Computed values

## Ta8C5 [R-3m], neutral Ta vacancy (3-fold site), 26-atom cell
r2SCAN meta-GGA results
N(E) within ~0.4 eV of E$_F$: 0.405 states/eV per atom